## Ga8P3As2Sb3 [Pm]
PBE results
lattice constant a: 7.149 Å
lattice constant b: 8.233 Å
lattice constant c: 7.153 Å

## W2CoNi [Pmmm, orthorhombic]
LDA results
volume: 12.6 Å³ per atom

## alpha-Si3N4 [P31c], C substituting for N (site 3 of 4), 1 in 16
SevenNet-0 (machine-learned potential) results
substitution energy: 3.56 eV

## Bi2Sb2S3Te3, two-dimensional crystal
PBEsol results
calculated widest gap near the Fermi level: 0.678 eV
calculated gap between filled and empty levels: 0.678 eV

## Zr2GeSiO8 [I-4, tetragonal], neutral oxygen vacancy (next to 1 Ge), 24-atom cell, μi = μi(pure element)
PBE results
formation energy: 3.56 eV

## MoReSe4 [Cm, monoclinic], two-dimensional crystal, layer number N = 1
PBE+D3(BJ) results
work function: 4.32 eV

## yttrium orthoaluminate [P3m1, trigonal]
PBE results
hole mass (harmonic mean over directions): 1.381 m_e

## TaWSi4 [C2/m, monoclinic], neutral silicon vacancy (next to 5 Si, 2 Ta and 3 W), periodic cell with 36 atoms
PBE results
mean outward shift of the defect site's first shell of neighbours: -0.025 Å
largest shift of a host atom: 0.127 Å

## Cd3SSeTe [Imm2, orthorhombic], (010) surface, 6.6-Å-thick slab
PBE results
electron affinity: 4.14 eV

## rock-salt sodium fluoride [Fm-3m, cubic], (001) surface, 6.9-Å-thick slab
HSE06@PBE results
calculated band gap: 7.68 eV
experiment: bulk NaF (NaCl structure, Fm-3m): band gap 11.6 eV

## MgZnSe2, (11-20) film, about 8 Å thick, with Te for the outermost Se
optB88-vdW results
ionization potential: 6.09 eV

## NaLi3Nb4O12 [C2, monoclinic]
PBEsol results
mean electronic relative permittivity: 4.155
long-wavelength refractive index (mean over directions): 2.038

## AuIn4 [C2/m, monoclinic], (100) surface, 12.1-Å-thick slab
rSCAN results
density of states within about 0.2 eV of the Fermi level: 0.403 states/eV per atom

## ordered Hf0.4Ti0.6N [C2/m, monoclinic], oxygen dopant on a nitrogen site (site 1 of 3), 1 of 15 replaced
PBEsol results
density of states within about 0.4 eV of the Fermi level: 0.389 states/eV per atom

## Ga8Te3SeS4, two-dimensional crystal
r2SCAN results
remark: doubtful: the cell and its end members may not have kept one structure
energy of mixing from Ga2SeS and Ga2TeS as such sheets: 0.431 meV/atom

## 2H-MoS2 [P63/mmc], Ta substituting for Mo, 1 in 8
LDA results
calculated widest gap near the Fermi level: 0.486 eV
calculated gap between filled and empty levels: 0.000 eV

## ordered LiCl0.5Br0.5 [P4/mmm, tetragonal], (110) surface, 5.3-Å-thick slab
TPSS results
electron affinity: 1.45 eV

## SnSi2GeO8 [Pm, monoclinic]
PBE+D3(BJ) results
mean electron effective mass: 0.30 electron masses

## Al3InN4 [C2/m]
PBE results
highest zone-centre vibration of the computed cell: 697.7 cm⁻¹

## TaNbCN [Cm, monoclinic], (010) surface, 9.0-Å-thick slab
LDA results
remark: doubtful: it includes the strain energy of another functional's geometry
surface energy: 3.13 J/m²

## LiC6 [P6/mmm], (10-10) surface, 7.5 Å film
PBE results
surface energy: 3.64 J/m²

## Al3InGaAs5 [Pm, monoclinic]
PBE results
remark: doubtful: it includes the strain energy of another functional's geometry
formation energy: -0.38 eV per atom

## Ta3NbP4 [C2]
PBEsol results
energy of mixing from NbP and TaP in the I41md structure: -1.292 meV/atom

## magnesium oxide, slab model of the (0001) surface, with a thickness of about 11 Å
PBE results
calculated band gap: 3.31 eV